{"formula": "(100)-oriented Si (2×1 reconstruction, starting termination of one H per dimer atom, subsequent HF uptake of 2.5 nm⁻²)", "case": "recoil ejection of SiF3 from the surface, whole SiF3 group kicked along the outward surface normal, 1 Si–Si bond to the surface, group's Si atom 0.93 Å below the topmost atom, 1.18 nm² cell, 0 K", "xc": "r2SCAN+rVV10 on r2SCAN geometries", "remark": "the same calculation in r2SCAN missed its lab check on differences between elements' cohesive energies", "unrelaxed binding energy of SiF3 (cost of removal as a neutral unit, all atoms fixed) [eV]": 3.12}
{"formula": "CH2* dissociation to CH* + H* at the (10-11) surface of ruthenium", "xc": "harmonic transition-state theory on rev-vdW-DF2", "remark": "this method missed its lab check on barriers", "log10(kf/s⁻¹) at 200 °C": 12.5, "log10(kf/s⁻¹) at 300 °C": 12.6, "log10(kf/s⁻¹) at 400 °C": 12.7, "300 °C reverse rate constant per site at unit coverages, log10(k/s⁻¹)": 4.1}
{"formula": "amorphous In-Ga-Zn oxide (In:Ga:Zn = 1:1:4)", "case": "O atom (bonded to 2 Ga and 2 Zn; 3.33 Å from the defect) at interstitial H (charge +1; as a hydroxyl; nearest metals Zn at 2.4 Å, Ga at 2.5 Å, Zn at 2.7 Å, Zn at 2.7 Å and Zn at 2.7 Å)", "xc": "DFT-r2SCAN", "remark": "such values missed their lab check; a learned potential made the glass; includes a lasting rearrangement of the glass", "C_Q(¹⁷O) [MHz]": 2.50, "asymmetry ηQ of the quadrupole coupling tensor": 0.72}
{"formula": "gaseous PtOCl2⁻", "case": "doublet, anion of: dichlorooxoplatinum", "xc": "ωB97X-D3(BJ)", "stockholder (Hirshfeld) charge on Pt [e]": 0.21, "stockholder (Hirshfeld) charge on O [e]": -0.36, "Hirshfeld charge on each Cl atom [e]": -0.42, "net Hirshfeld spin population at the Pt site": 0.28, "net Hirshfeld spin population at the O site": 0.67, "Hirshfeld ρs per Cl atom": 0.03}
{"formula": "Mo3Si", "sg": "Pm-3n", "case": "interstitial F, another low site, F next to 1 Si and 3 Mo, 1.35 Å from the nearest ideal Si site", "xc": "RPBE on rescaled r2SCAN geometries", "remark": "not checked against measurements", "E − E_ref (no ZPE, ref. = most stable site in r2SCAN, with F adjacent to 1 Si + 3 Mo) [eV]": 0.01}
{"formula": "wz-Al0.67Sc0.33N with Ge and compensating vacancies on 12.5% and 4.17% of the cation lattice sites, respectively", "case": "zero stress, single Al24Sc16Ge6N48 SQS, homogeneous polarization switching via the nonpolar h-BN-like phase", "xc": "DFT-r2SCAN", "remark": "the same calculation in r2SCAN+rVV10 missed its lab check; real films switch at far lower fields", "forward-switching intrinsic Ec, from the steepest gradient of the energy–polarization path [MV/cm]": 16.6, "intrinsic coercive field from the maximum slope of the switching path, backward [MV/cm]": 16.2}
{"formula": "unsupported 8-cation-layer HfO2 (112) slab cleaved from the tetragonal P42/nmc phase", "case": "indices w.r.t. 3.6×3.6×5.2 Å cell, O swapped for 2 F on both sides, 1× per side per 36 Å²", "xc": "one-shot HSE06 on r2SCAN+rVV10 orbitals and geometries", "remark": "not checked against measurements; it may have no barrier to the lower form; only metastable", "surface formation energy (mean of both faces, relative to the crystal and free HF and H2O at 0 K) [J/m^2]": 0.19, "formation energy relative to bulk monoclinic P21/c and gas-phase HF and H2O at 0 K [meV per cation]": 208.8, "E_sub per substitution of 2 F for one O on the pristine slab, using HF and producing H2O (negative when energetically favoured) [eV]": -3.416, "ΔIP vs. bare film (bulk VBM reference, mean of both surfaces) [eV]": 2.86}
{"formula": "the reaction AlH2Cl* → AlHCl* + H* on Al/Ni-terminated NiAl(110)", "xc": "rev-vdW-DF2", "dTS(Al-H), breaking bond [angstrom]": 2.25, "abs(ν_imag) at the TS, rigid slab [cm⁻¹]": 292, "total net Bader charge of the adsorbed species in the TS geometry [e]": 0.20}
{"formula": "aqueous cleavage of the Si-B bond of SiH2(OH)-BH3⁻ (a cluster model of boron-doped silicon) by HF2⁻", "case": "extra explicit H2O: 3, etchant: 1 mol/L, pathway: direct, no adduct", "xc": "PBE0-D3(BJ)/SMD//B3LYP-D4", "remark": "this method missed its lab check; the change with temperature is unreliable; continuum solvation is poor at so high a charge", "decadic logarithm of the Eyring–Polanyi rate per bond in s⁻¹ at 80 °C with etchant at 1 mol dm⁻³": -4.5}
{"formula": "amorphous InGaZnO4 of low density (5.24 g/cm³)", "case": "O atom (bonded to 1 In and 2 Ga; 1.81 Å from the defect) at interstitial H (charge -1; as a hydroxyl; nearest metals Ga at 2.3 Å, Zn at 2.6 Å, Ga at 2.7 Å, Ga at 3.0 Å and In at 3.6 Å)", "xc": "DFT-r2SCAN", "remark": "such values missed their lab check; a learned potential made the glass; metals trap two of the electrons, and in HSE06 such forms are almost never as stable as charge +1; the sign means little, as η is near 1", "C_Q(¹⁷O) [MHz]": 4.15, "asymmetry ηQ of the quadrupole coupling tensor": 0.93}
{"formula": "Fe lattice-matched in-plane to an Ta(110) substrate", "xc": "r2SCAN+rVV10", "epitaxial strain vs. relaxed bcc (110) of the film material (tension > 0) [%]": 15.4}
{"formula": "β-Si3N4", "case": "As_N, N site surrounded by 3 Si atoms averaging 1.74 Å away, m_tot(q = +1) = 1 μB, m_tot(q = 0) = 0 μB, q = +1 not in its ground-state configuration", "xc": "HISS", "remark": "one charge is never the lowest (negative U); such barriers missed their lab check, and real ones can be far lower", "classical barrier for hole capture at charge state 0 (configuration-coordinate diagram) [eV]": 0.03, "Marcus activation energy for hole capture by the defect in charge state 0 [eV]": 0.00}
{"formula": "RuAl", "sg": "Pm-3m", "case": "vacancy-mediated migration of Pd, Ru sublattice, paired with V_Ru, rich limits at the elemental references or the onset of spontaneous vacancy formation, other compounds not considered", "xc": "DFT-r2SCAN", "remark": "this method missed its lab check; diffusion in real samples may be far faster", "Ru-rich activation energy for diffusion via equilibrium vacancies [eV]": 3.92, "Al-rich activation energy for diffusion via equilibrium vacancies [eV]": 2.50}
{"formula": "2H-MoS2", "sg": "P63/mmc", "case": "Be on Mo's site", "xc": "DFT-HSE06", "remark": "a further charge may be stable", "highest stable charge state [e]": 0.00}
{"formula": "surface decomposition of TaCl5* to TaCl4* + Cl* on the Si termination of TaSi2(10-12)", "xc": "rev-vdW-DF2", "dTS(Ta-Cl), breaking bond [angstrom]": 3.15, "abs(ν_imag) at the TS, rigid slab [cm⁻¹]": 139, "total net Bader charge of the adsorbed species in the TS geometry [e]": -1.46, "ΔZPE‡ (forward) [eV]": -0.02}
{"formula": "the aqueous cleavage of the Si-O bond of Si(OH)3-OSi(OH)3 (a cluster model of SiO2) by F⁻", "case": "3 further explicit waters, etchant at 1 mol/L, associative path", "xc": "ωB97M-V/C-PCM//B3LYP-D4", "remark": "this method missed its lab check; the change with temperature is unreliable", "decadic logarithm of the Eyring–Polanyi rate per bond in s⁻¹ at 80 °C with etchant at 1 mol dm⁻³": 4.7}
{"formula": "Si substituting for Ni at the metastable form of the coincidence interface of Si-terminated NiSi2(111) with N-terminated TiN(111)", "case": "single antisite per 0.88 nm², domain-matched 7:12 in surface cells, rotated 10.9°, residual strain of -2.8% and -2.8% in the TiN", "xc": "DFT-r2SCAN", "remark": "this method missed its lab check; an idealized interface, with no sites tried inside the TiN; the clean interface may be only metastable; the conductor would break within itself first; the fracture surfaces are metastable", "Rice–Wang ΔW_sep per antisite atom, antisite on the NiSi2 fracture surface (negative = embrittling) [eV]": -0.83, "change in work of separation normalised per unit area, antisite on the NiSi2 fracture surface [J/m^2]": -0.15}
{"formula": "gas-phase reaction La(vinyl)3 → LaH(vinyl)2 + C2H2", "xc": "r2SCAN-D4//PBE0-D3(BJ)", "remark": "not checked against measurements; the saddle lies below the separated products", "HTS − H_reactants at 298 K, single step [kJ mol⁻¹]": 158.1}
{"formula": "Hf0.5Zr0.5O2 in the tetragonal P42/nmc structure with Cd replacing 6.25% of the cations, charge-balanced by vacancies on 3.12% of the O sites", "case": "zero external stress, random alloy modelled by one Hf15Zr15Cd2O62 SQS", "xc": "r2SCAN+rVV10", "remark": "the tetragonal cell is distorted, and is tetragonal only on average", "mass density ρ [g cm⁻³]": 8.154, "effective frequency of the polar lattice vibrations [cm⁻¹]": 257}
{"formula": "gaseous ReO2Br⁺", "case": "doublet, cation of: bromodioxorhenium", "xc": "ωB97X-D3(BJ)", "central atom–ligand distance d(Re–O) [angstrom]": 1.656, "Re-Br internuclear distance [angstrom]": 2.295, "θ_Br-Re-O [degrees]": 116, "O–Re–O valence angle [degrees]": 111}
{"formula": "wurtzite GaN", "sg": "P63mc", "case": "B_Ga–N_i complex, charge 0, spin 1/2, about Cs symmetry, nucleus: Ga with 4 N at 1.91 to 1.95 Å, 3.64 Å from the atom with the most spin, mean of 2 alike", "xc": "DD-PBE0 on HSE06 geometries", "remark": "the isotropic part lacks core polarization", "⁶⁹Ga isotropic hyperfine coupling [MHz]": 13.2, "b(⁶⁹Ga) (axial hf term, A∥ = a + 2b) [MHz]": 1.11}
{"formula": "O-doped Σ5 (310)[001] symmetric tilt grain boundary in fcc Rh", "case": "solute coverage of 1.09 nm⁻²", "xc": "DFT-PBEsol", "remark": "the same calculation in r2SCAN missed its lab check", "segregation energy at the most favorable segregation site, referenced to the lowest-energy bulk Rh site (negative means segregation is favorable) [eV]": -1.53}
{"formula": "*CHC(O)CH2O + *O → *CHC(O)CHO + *OH on Cu(111)", "xc": "rev-vdW-DF2", "remark": "this method missed its lab check", "ETS − EIS, with the reactants adsorbed separately as the initial state [eV]": 1.17}
{"formula": "amorphous Ga-Zn-O with Ga:Zn = 1:1", "case": "Zn atom (neighbours O at 1.90, 1.98 and 1.99 Å; nearest metal Zn at 2.91 Å; 1.93 Å from the defect) with the most spin in its sphere at an O vacancy (charge +1; the missing O was bonded to 1 Ga and 2 Zn; nearest metals Ga at 1.6 Å, Zn at 1.9 Å, Zn at 1.9 Å, Zn at 3.4 Å and Zn at 3.5 Å)", "xc": "HSE06 on r2SCAN geometries", "remark": "not checked against measurements; a learned potential made the glass; the isotropic part lacks core polarization; this form is never the stable one in HSE06", "zinc-67 isotropic hyperfine constant [MHz]": 244, "zinc-67 principal hyperfine parameter A of smallest magnitude [MHz]": 233, "⁶⁷Zn hyperfine principal value (intermediate in magnitude) [MHz]": 237, "⁶⁷Zn hyperfine tensor eigenvalue of greatest magnitude [MHz]": 263}
{"formula": "amorphous phase of In-Ga-Zn-O with 2:2:1 cation stoichiometry", "case": "O atom (bonded to 3 In at 2.08 to 2.13 Å), quenched sample no. 1, free of defects", "xc": "LAK on r2SCAN geometries", "remark": "such values missed their lab check; a learned potential made the glass", "C_Q(¹⁷O) [MHz]": 4.78}
{"formula": "PtSi", "sg": "Pnma", "case": "Cu_Si", "xc": "r2SCAN + defect scattering theory", "remark": "not checked against measurements; the crystal distorts easily, so it may depend on the cell", "direction-averaged residual resistivity per atomic percent in the dilute limit [μΩ cm per at.%]": 8.90}
{"formula": "monoclinic Ga2O3", "case": "C_O–Zr_Ga complex, charge -1, at a 6-fold site of Ga and a 4-fold site of O, C1 symmetry, atom: the defect's C, with 3 Ga and 1 Zr as neighbours", "xc": "DFT-r2SCAN", "on-site IFC along the stiffest principal axis (rest of the lattice fixed) [eV/Å²]": 34.8, "on-site IFC (intermediate axis, other atoms fixed) [eV/Å²]": 21.5, "on-site IFC (softest axis, other atoms fixed) [eV/Å²]": 16.4}
{"formula": "La-substituted wurtzite Ga0.75Sc0.25N (8.33% cation-site substitution)", "case": "zero external stress, random alloy modelled by one Ga32Sc12La4N48 SQS", "xc": "DFT-r2SCAN", "remark": "not checked against measurements", "unit-cell edge length a [angstrom]": 3.346, "cell parameter c [angstrom]": 5.264}
{"formula": "amorphous phase of In-Ga-Zn-O with 10:1:1 cation stoichiometry", "case": "In atom (bonded to 5 O; to 6 O without the defect; 3.63 Å from the defect) at interstitial H (charge -1; as H on metal; nearest metals In at 1.7 Å, In at 2.2 Å, Zn at 2.3 Å, Zn at 3.4 Å and In at 3.5 Å)", "xc": "HSE06 on r2SCAN geometries", "remark": "such values missed their lab check, which had only other elements; a learned potential made the glass; usually not the lowest form at this charge; includes a lasting rearrangement of the glass", "¹¹⁵In nuclear quadrupole coupling constant (C_Q) [MHz]": 239}
{"formula": "TiBr4/C54-TiSi2(111) (Si termination, Ti precoverage 17.6 nm⁻²)", "case": "surface cell area 1.36 nm²", "xc": "r2SCAN+rVV10//rev-vdW-DF2", "remark": "the same calculation in rev-vdW-DF2 missed its lab check on clean surfaces; the program warned about an electronic state; it may split as it lands", "ΔE_ads (negative for stable adsorption) [eV]": -6.29}
{"formula": "Al3Ti", "sg": "I4/mmm", "case": "free-standing 1.07 nm thick (001) film, D022 structure, 5 atomic layers, both faces Al-terminated, 300 K, current along [110]", "xc": "RPBE on rescaled r2SCAN geometries", "remark": "not checked against measurements", "ballistic-limit G/W [G₀/nm]": 5.62, "area-normalized ballistic conductance [×10¹⁵ S/m²]": 0.402, "ballistic conductance per area normalized to the bulk value": 0.839, "conductivity relative to bulk at the same constant relaxation time": 0.569}
{"formula": "O vacancy near the interface of HfO2/SiO2 on Si(001)", "case": "0.1 Å into the amorphous SiO2 from interface 2, the first interface of SiO2 with HfO2, at a site bonded to 2 Hf + 1 Si", "xc": "TASK", "remark": "one site in one model; not converged with the cell's size; the same calculation in HSE06 missed its lab check", "(+2/0) charge transition level above the Si VBM [eV]": 0.31}